GFN1-xTB (tight binding) predicts that rhombohedral GeSi5N8 [No. 166] (+0.8% biaxial strain in the (0001) plane) has a strain energy of 1.975 meV per atom and a mean in-plane stress (negative in compression) of 4.208 GPa. CHGNet 0.3.0+D3(BJ) (machine-learned potential) gives perovskite barium zirconium sulfide [No. 62] (+3% biaxial strain in the (010) plane) a strain energy of 13.01 meV per atom and a mean in-plane stress (negative in compression) of 2.697 GPa. PBEsol gives ZrGeO4 [R-3m] (+1.2% shear strain between [1-100] and [0001]) a strain energy of 0.162 meV per atom and a σ_shear of 0.179 GPa. SevenNet-0 (machine-learned potential) gives rhombohedral Ge3Si [No. 166] (+2% biaxial strain in the (0001) plane) a strain energy of 4.802 meV per atom and a mean in-plane stress (negative in compression) of 1.671 GPa. PET-OMat-S (machine-learned potential) predicts that D019 SnTi3 (+1.5% shear strain between [11-20] and [0001]) has a strain energy of 0.314 meV per atom and a σ_shear of 0.460 GPa. GFN1-xTB (tight binding) gives trigonal Ga8As7P [No. 156] (-2.4% biaxial strain in the (0001) plane, other dimensions held) a strain energy of 12.52 meV per atom and a mean in-plane stress (negative in compression) of -3.777 GPa. PET-OMAD-S (machine-learned potential) predicts that TaW [Cmme] (+1% biaxial strain in the (100) plane) has a strain energy of 3.042 meV per atom and a mean in-plane stress (negative in compression) of 2.968 GPa. MACE-MPA-0 (machine-learned potential) predicts that TiMo [Cmmm] (+3% uniaxial strain along [001]) has a strain energy of 7.573 meV per atom and a stress along the uniaxial loading direction (positive for tension) of 5.047 GPa. PBE+D3 gives trigonal AlInN2 [No. 156] (+1% biaxial strain in the (0001) plane, other dimensions held) a strain energy of 2.594 meV per atom and a mean in-plane stress (negative in compression) of 3.455 GPa. MACE-MPA-0 (machine-learned potential) gives monoclinic Zn2As2O7 (zinc pyroarsenate) [No. 12] (+2.4% biaxial strain in the (010) plane) a strain energy of 6.667 meV per atom and a mean in-plane stress (negative in compression) of 3.528 GPa. rigid-ion Morse (force field) predicts that Mg4ZrSnO8 [P2/m] (+1.5% biaxial strain in the (001) plane) has a strain energy of 3.426 meV per atom and a mean in-plane stress (negative in compression) of 3.048 GPa. PBE predicts that tetragonal Co5NbTa2Ti2 [No. 123] (-1.5% biaxial strain in the (110) plane) (remark: doubtful) has a strain energy of 3.669 meV per atom. PBE predicts that an ultrathin sheet of MoTe2 (molybdenum ditelluride) (+1% biaxial strain in its plane) has a strain energy of 2.417 meV per atom and a mean in-plane 2D stress (positive = tensile) of 1.004 N/m. PET-OMat-S (machine-learned potential) gives Ti2HfCN2 [Immm] (-2.4% biaxial strain in the (100) plane, other dimensions held) a strain energy of 23.75 meV per atom and a mean in-plane stress (negative in compression) of -15.79 GPa. PET-OMat-S+D3(BJ) (machine-learned potential) predicts that rocksalt sodium bromide [No. 225] (-1.2% biaxial strain in the (001) plane) has a strain energy of 1.418 meV per atom and a mean in-plane stress (negative in compression) of -0.777 GPa. CHGNet 0.3.0 (machine-learned potential) predicts that monoclinic Ga8P3As5 [No. 3] (-2.25% uniaxial strain along [100], other dimensions held) has a strain energy of 2.511 meV per atom and a stress along the uniaxial loading direction (positive for tension) of -1.519 GPa. SevenNet-l3i5 (machine-learned potential) predicts that Mn3Co3Sn2 [P4mm] (+2.25% uniaxial strain along [100]) (remark: not the ground state) has a strain energy of 1.882 meV per atom and a stress along the uniaxial loading direction (positive for tension) of 2.240 GPa. PET-OMat-S (machine-learned potential) predicts that rhombohedral Rh3La [No. 166] (-2% uniaxial strain along [11-20]) has a strain energy of 3.083 meV per atom and a stress along the uniaxial loading direction (positive for tension) of -2.808 GPa. MACE-MPA-0 (machine-learned potential) predicts that tetragonal Ga2InP3 [No. 119] (-1.2% uniaxial strain along [100]) has a strain energy of 1.074 meV per atom and a stress along the uniaxial loading direction (positive for tension) of -1.263 GPa. PBEsol gives rhombohedral In5Zn [No. 155] (+0.5% biaxial strain in the (0001) plane) (remark: doubtful) a strain energy of 0.171 meV per atom. PBE+D3 gives beta-indium monoselenide (+1.6% biaxial strain in the (0001) plane) a strain energy of 3.270 meV per atom and a mean in-plane stress (negative in compression) of 0.994 GPa. Tersoff (force field) predicts that orthorhombic SiGe [No. 51] (-2% biaxial strain in the (100) plane) has a strain energy of 10.32 meV per atom and a mean in-plane stress (negative in compression) of -3.994 GPa. PET-OMAD-S (machine-learned potential) gives rhombohedral Sn2ZnCdO6 [No. 146] (-1.5% uniaxial strain along [11-20]) a strain energy of 1.412 meV per atom and a stress along the uniaxial loading direction (positive for tension) of -2.445 GPa. AM05 gives orthorhombic BiSrBa [No. 44] (-1.2% biaxial strain in the (100) plane) a strain energy of 2.465 meV per atom and a mean in-plane stress (negative in compression) of -0.826 GPa.